Simulation summary

| Compound | Symmetry | System | Method | Remark | Result |
|---|---|---|---|---|---|
| yttrium- and molybdenum-codoped HfO₂, space group Pbcn (No. 60), cation-site fractions 6.25% Y and 3.12% Mo | - | fully relaxed Hf₂₉Y₂MoO₆₄ supercell, one special quasi-random structure | HSE06 on r2SCAN+rVV10 geometries | not checked against measurements | calculated bandgap energy (counting any defect levels) 3.69 eV |
| hfac⁺ (rearranged) + Mn(OH) + 2 e⁻ dissociative-ionization channel of e⁻ + Mn(OH)(hfac) in the gas phase | - | hfac: hexafluoroacetylacetonato | r2SCAN-D4//ωB97X-D3(BJ) | not checked against measurements | thermochemical threshold at 0 K 14.65 eV |
| HfO₂(1̄11) (monoclinic, fluorinated, 18.3 F/nm²) | - | one impact of a neutral 25 eV Ne atom, impinging along the normal, aimed 0.1 Å from the highest Hf, with the line 0.54 Å from an F atom 1.8 Å over the top and 0.10 Å from an Hf atom in the top level, surface at 0 K, at maximum projectile force | RPBE on r2SCAN geometries | not checked against measurements; one trajectory, not a mean | potential energy relative to the slab at rest and the projectile at infinity 10.92 eV |
| amorphous In-Ga-Zn oxide (In:Ga:Zn = 10:1:1) | - | O atom (bonded to 4 In; to 3 In without the defect; 2.80 Å from the defect) at an O vacancy with one H 2.3 Å away (charge -1; as H on metal; the missing O was bonded to 3 In; the metals nearest to the vacant site are In at 1.5 Å, In at 1.9 Å, In at 2.3 Å, In at 3.1 Å and In at 3.5 Å) | r²SCAN | not checked against measurements; a learned potential made the glass; it may ionize in a larger cell; metals trap two of the electrons, and in HSE06 such forms are almost never as stable as charge +1; without the cell's charged background, about 0.2 eV higher per unit of positive charge; with the core hole its sign may differ | initial-state O 1s core-level shift (CLS) from the mean O binding energy in the defect-free film 0.05 eV; change in the atom's initial-state O 1s binding energy on introducing the defect 0.05 eV |
| SiC | F4̄3m | P_C at the Si-core Lomer edge dislocation, Burgers vector 1/2⟨110⟩, line along ⟨110⟩, glide plane (001), core structure: 5/7 ring, one defect per 12.3 Å of line | r²SCAN | the crystal between the cell's cores is strongly sheared | dNN(P) at the dislocation core, q = +1 2.24 Å; Loewdin partial charge of the phosphorus atom at the dislocation core, for overall defect charge +1 -0.16 e; distance r from the core center, most stable site, charge state +1 1.1 Å; excess Voronoi volume, in the undecorated dislocation core, of the lowest-energy site for defect charge +1 32.7 % |
| hydroxylated monoclinic ZrO₂(001) surface (7.5 bridging OH/nm²) | - | surface Zr atom (bonded to 6 O, and to Cl of the adsorbate; 1.1 Å below the adsorbate-free surface's top heavy atom) beside the adsorbed product of the step O-H* + AlMe2Cl → O-AlMeCl* + CH4, surface coverage 0.93 nm⁻² | r2SCAN ΔSCF on r2SCAN+rVV10 geometries | its lab check passed, but had no case like this; its calibration, in a metal, may not carry over; the product may have lower forms; less sure for a transition metal in a compound | Zr 3d5/2 binding energy (referenced to the vacuum level of the adsorbate-free surface, calibrated to one measured line) 186.62 eV |
| the reaction Al(Me-amd)Cl2* → AlCl2* + Me-amd* on Ni2Al3(10-11) | - | Me-amd: N,N'-dimethylacetamidinate | non-spin-polarized r2SCAN+rVV10//rev-vdW-DF2 in VASP | the same calculation in rev-vdW-DF2 missed its lab check; these minima needn't be the lowest | forward energy barrier measured from the nearest reactant-side minimum along the reaction path 0.063 eV; reverse barrier height measured from the first local minimum past the saddle point 0.015 eV |
| diffusion of O toward the bulk at the Al/Co-terminated CoAl(110) surface | - | O overlayer of areal density 4.4 nm⁻² (3 atoms per cell), most weakly held atom penetrating from its optimal site on the surface to its optimal site no more than 2.15 Å beneath it, remainder left adsorbed | r2SCAN+rVV10 on rescaled rev-vdW-DF2 geometries | not checked against measurements; the slab may have a lower magnetic state; a lower route may have been missed; the saddle leads to a state with another adatom moved | Ea (overall, without ZPE) 2.41 eV |